Computed values

crystal, case, functional, result
SiGe model cluster Si(OH)3-Ge(GeH3)3 at the third transition state of its silicon–germanium bond cleavage by HF in aqueous medium, "3 further explicit waters, etchant at 1 mol/L, associative path; at this point: H transfer", B3LYP-D4/C-PCM, distance between the central Si and the leaving Ge 4.499 angstrom; imag. freq. (abs. value) 1377 cm⁻¹
"the first transition state in the aqueous cleavage of the Si-Ge bond of Si(OH)2-Ge on an edge of a ten-atom cage cut from silicon and capped with H, as on a (100) face, with Si elsewhere (a cluster model of SiGe) by HF", "3 further explicit waters, etchant at 1 mol/L, associative path; at this point: Si-F forms and H transfer", B3LYP-D4/C-PCM, "distance between the central Si and the leaving Ge 2.450 angstrom; imag. freq. (abs. value) 181 cm⁻¹; internuclear distance of the nascent Si–F bond 2.207 angstrom; ∠(forming bond, bond to LG) 174 deg"